Computed values

Crystal; Space group; Case; Theory; Remark; Result
(0001) surface of ruthenium with every fcc hollow occupied by one hydrogen atom; -; "Si atom (in C8H23N2Si; bonded to 2 H and 2 N, and to 2 Ru of the surface) of reacted SiH2(NEt2)2 (turned into C8H23N2Si (with H from the slab, on Ru)), surface coverage 0.63 nm⁻²"; r2SCAN on r2SCAN+rVV10 geometries; other products may be lower; "atoms-in-molecules (AIM) charge on Si in the ground state 2.36 e; net Bader charge of the core-ionized silicon atom, core-hole charge included 1.45 e; adsorbate Bader electron gain in the core-hole state (overstates charge transfer) 1.02"
wurtzite BeO; P63mc; B on Be's site next to B on Be's site, in its lowest form at each charge; r²SCAN; "the pair may not be bound; not checked against measurements"; "minimum eigenvalue of the elastic dipole tensor P(q = +2), electron chemical potential at the VBM (positive for a defect that expands the host) -9.0 eV; median eigenvalue of Pij for q = +2 and EF = Ev (positive = lattice expansion) -8.8 eV; maximum principal elastic dipole, charge +2, EF − E_VBM = 0 (positive for expansion) 3.5 eV"